Simulation summary

| Crystal | Space group | Case | Functional | Remark | Result |
|---|---|---|---|---|---|
| gas-phase reaction ZnH(vinyl) → Zn + C2H4 | - | - | r2SCAN-D4//PBE0-D3(BJ) | not checked against measurements | single-step barrier height in enthalpy at 298 K 287.6 kJ/mol |
| fcc Ir | - | Vac_Ir-mediated Al_Ir diffusion, path: the lowest for long-range travel | PBEsol | - | activation energy for migration 2.52 eV |
| gaseous ZnMe(Me-amd)⁺ | - | doublet, cation of: (N,N'-dimethylacetamidinato)(methyl)zinc | ωB97X-D3(BJ) | - | net atomic charge of zinc in the Hirshfeld scheme 0.56 e; Hirshfeld partial charge on the methyl (Me) ligand -0.14 e; Hirshfeld charge on the N,N'-dimethylacetamidinato ligand 0.58 e; unpaired spin population on zinc from Hirshfeld analysis 0.01; Hirshfeld spin on the Me ligand 0.00; Hirshfeld spin population on the N,N'-dimethylacetamidinato ligand 0.99 |
| amorphous In-Ga-Zn oxide (In:Ga:Zn = 1:1:4) | - | Zn atom (bonded to 4 O; 2.45 Å from the defect) at interstitial H (charge +1; as a hydroxyl; nearest metals Zn at 2.4 Å, Ga at 2.5 Å, Zn at 2.7 Å, Zn at 2.7 Å and Zn at 2.7 Å) | r2SCAN | such values missed their lab check; a learned potential made the glass; includes a lasting rearrangement of the glass; the sign means little, as η is near 1 | nuclear quadrupole coupling constant C_Q of ⁶⁷Zn -15.8 MHz; quadrupole asymmetry parameter η 0.98 |
| F + Hg system (two neutral atoms in free space) | - | state: lowest found, energy reference: free atoms | scalar-relativistic Hartree-Fock | not checked against measurements | potential energy of interaction with the atoms 1.2 Å apart 32.13 eV; potential energy of interaction with the atoms 1.3 Å apart 19.15 eV; potential energy of interaction with the atoms 1.4 Å apart 11.01 eV; potential energy of interaction with the atoms 1.5 Å apart 5.985 eV; potential energy of interaction with the atoms 1.6 Å apart 2.961 eV; potential energy of interaction with the atoms 1.8 Å apart 0.243 eV |
| amorphous In-Ga-Zn oxide (In:Ga:Zn = 3:2:1) | - | O atom (bonded to 3 In; 2.67 Å from the defect) at interstitial H (charge -1; as a hydroxyl; nearest metals Zn at 2.6 Å, Ga at 2.6 Å, In at 2.8 Å, Ga at 2.9 Å and Zn at 3.3 Å) | r2SCAN | such values missed their lab check; a learned potential made the glass; metals trap two of the electrons, and in HSE06 such forms are almost never as stable as charge +1; includes a lasting rearrangement of the glass | ¹⁷O QCC (C_Q) 5.55 MHz; quadrupole asymmetry parameter η 0.39 |
| AlH(CH3)2Cl* dissociation into AlH(CH3)Cl* and CH3* on the Al-terminated θ-CuAl2(001) surface | - | - | r2SCAN+rVV10//rev-vdW-DF2 | this method puts whole depositions too far uphill; an adsorbate has partly split | ΔE_rxn (species adsorbed separately) -0.14 eV |
| La_i in amorphous Ta4N5 | - | seeded in the largest open-volume sites and relaxed, site-averaged | PBEsol on r2SCAN geometries | the same calculation in r2SCAN missed its lab check; a learned potential made the glass; other atoms move most in some hops; the glass settled further at some sites; single hops understate the barrier to diffusion | lowest single-hop migration barrier 2.18 eV; formation energy of the saddle-point configuration of the lowest-barrier hop, with μ_La = E(bulk La) 0.70 eV |
| isolated V atom on unsupported graphene with a carbon divacancy | - | as adsorbed | r2SCAN+rVV10 | - | Bader effective charge of V, positive for electron loss 1.53 e; atomic moment of vanadium by Hirshfeld analysis 1.01 μ_B; total magnetisation 1 μ_B; shortest vanadium–carbon distance 2.01 angstrom |
| SiH3 adsorbed on Si-terminated tetragonal MoSi2(112) precovered with 14.5 F per nm² | - | 1.24 nm² cell | r2SCAN+rVV10//rev-vdW-DF2 | the same calculation in rev-vdW-DF2 missed its lab check on clean surfaces; the surface itself rearranges; the layer rearranges into a higher form than its reference, and a lower one may exist; an adsorbed state may be short-lived; the layer has a lower arrangement that the search missed; may include a further rebuilding of the surface | ΔE_form (ref. SiH4(g) and H2(g)) -0.05 eV; adsorption energy difference from the bare surface (positive if weaker) 0.80 eV |
| wurtzite Al0.75Sc0.25N doped with Mg on 12.5% of cation sites and charge-compensated by vacancies on 4.17% of the N sites | - | zero pressure, single Al30Sc12Mg6N46 SQS realization, uniform (no nucleation or domain walls) switching through the layered hexagonal structure | r2SCAN | - | Psp (half the switching charge along c) 100.6 μC/cm2 |
| gaseous Al(CH3CH(CH3)O)(OSi(NH2)3)(CH3) | - | - | ωB97X-D3(BJ) | - | dipole moment 4.51 D |
| Dy2O3 | Ia-3 | interstitial N | r2SCAN with HSE06 band edges | a lower state may be missing | zero-phonon transition energy for hole capture by the q = -1 defect 2.91 eV; relaxation energy for hole capture in charge state -1 1.19 eV; mean phonon energy Eph for capture of a hole by the -1 charge state 66 meV; S (Huang–Rhys, lower bound) for h⁺ capture at q = -1 18.2; classical nonradiative hole-trapping barrier (defect charge -1 before capture) 0.62 eV; FWHM at 300 K of the luminescence from hole capture by a centre of charge -1 0.71 eV |
| SiON wet-etch step in which HF cleaves the Si-O bond of the model cluster Si(NHSiH3)2(OH)-OSiH3 in water | - | 3 added explicit waters, c(etchant) = 1 mol/L, associative path instead of the lowest path located | PBE0-D3(BJ)/SMD//B3LYP-D4 | this method missed its lab check | Gibbs free energy barrier at 25 °C (largest rise from the reactants or any preceding minimum) 57.0 kJ/mol |
| β-Si3N4(0001) slab carrying 6.0 OH and 6.0 NH surface groups per nm² | - | reaction O-[C3H9Si]* + Hf(NMe2)4 → O-Hf(NMe2)3* + [C3H9Si]NMe2 (Hf(NMe2)4 = tetrakis(dimethylamido)hafnium) at a full inhibitor layer of (dimethylamino)trimethylsilane (bound by SiMe3(NMe2) + H* → SiC3H9* + C2H7N; 2.0 per nm²), less one molecule per cell,, A = 1.50 nm² per cell | optB88-vdW//r2SCAN+rVV10 | not checked against measurements; an unconfirmed saddle; the slab has a lower form | apparent activation energy relative to the separated reactants 1.03 eV; activation barrier relative to the adsorbed state 2.61 eV |
| Mn + Ni system (two neutral atoms in free space) | - | for the lowest-energy unrestricted determinant found | scalar-relativistic Hartree-Fock | unlike r2SCAN's | number of spin-up minus spin-down electrons with the atoms 0.5 Å apart 5; number of spin-up minus spin-down electrons with the atoms 1.2 Å apart 5; number of spin-up minus spin-down electrons with the atoms 1.6 Å apart 7; number of spin-up minus spin-down electrons with the atoms 1.8 Å apart 7; number of spin-up minus spin-down electrons with the atoms 2 Å apart 7 |
| gas-phase dissociation TMCTS⁺ → C4H15O4Si4 (SMILES C[Si]1O[SiH](C)O[SiH](C)O[SiH](C)O1) + H⁺ | - | parent molecule: 2,4,6,8-tetramethylcyclotetrasiloxane | ωB97M-V//ωB97X-D3(BJ) | not checked against measurements | energy change on dissociation at 0 K 8.17 eV |
| free-standing (001)-cut membrane of rutile-structured TiO2 (P42/mnm) comprising 16 cationic layers | - | bare surfaces | r2SCAN+rVV10 | not checked against measurements | cation Bader charge averaged over cation layer 7 on both sides (layer 1 = outermost) 2.36 e; cation Bader charge averaged over cation layer 8 on both sides (layer 1 = outermost) 2.36 e |
| amorphous InGaZnO4 quenched at 270 K/ps | - | Zn atom (bonded to 4 O; 3.12 Å from the defect) at an O vacancy holding two H (charge 0; as two H on metals; the missing O was bonded to 1 In, 1 Ga and 2 Zn; nearest metals Ga at 1.9 Å, Zn at 2.1 Å, Zn at 3.1 Å, In at 3.3 Å and In at 3.4 Å) | LAK on r2SCAN geometries | such values missed their lab check; a learned potential made the glass; includes a lasting rearrangement of the glass | nuclear quadrupole coupling constant C_Q of ⁶⁷Zn -27.1 MHz |
| amorphous HfO2 with 6.7×10¹⁴ OH/cm² | - | reaction O-H* + Hf(MeCp)2Me2 → O-Hf(MeCp)Me2* + MeCpH (Hf(MeCp)2Me2 = dimethylbis(methylcyclopentadienyl)hafnium), 1.19 nm² supercell, gas pressure 10 Pa | transition-state theory on HSE06-D3(BJ)//r2SCAN+rVV10 | r2SCAN+rVV10 missed its lab check on sticking probabilities; a lower path may exist; crowded by its periodic images; one patch of a glass that a learned potential made; with estimated vibrations | decadic logarithm of the rate coefficient in s⁻¹ for reaction out of the adsorbed state at 250 °C -2.6 |
| MgO | Fm-3m, no. 225 | Cl interstitial, at the energy minimum of the migration path | r2SCAN | not checked against measurements | P_min (q = +1, EF at VBM), lowest principal value of the elastic dipole tensor Pij (P > 0 for expansion) 23.7 eV; intermediate principal value of the elastic dipole tensor (positive = expansive) for charge state +1, Fermi level at the VBM 25.8 eV; largest principal elastic dipole component, q = +1, Fermi level referenced to and set at the VBM (positive sign for lattice dilation) 37.2 eV |
| the gas-phase dissociation HfF3Cl → HfF2Cl + F | - | - | CCSD(T)//ωB97X-D3(BJ) | not checked against measurements | BDE(0 K) 6.93 eV |
| the reaction CH2CH2OH* → CH2CHOH* + H* on Ru(0001) | - | - | rev-vdW-DF2 | this method missed its lab check | ETS − EIS, with the adsorbed reactant as initial state 0.44 eV |
| amorphous Ga-Zn oxide (Ga:Zn = 1:1) | - | O atom (bonded to 1 Ga and 2 Zn; 3.59 Å from the defect) at an O vacancy (charge +2; the missing O was bonded to 2 Ga and 2 Zn; nearest metals Ga at 1.8 Å, Ga at 2.4 Å, Zn at 2.5 Å, Zn at 2.8 Å and Zn at 2.8 Å) | r2SCAN | such values missed their lab check; a learned potential made the glass; includes a lasting rearrangement of the glass | ¹⁷O QCC (C_Q) 5.55 MHz; quadrupole asymmetry parameter η 0.17 |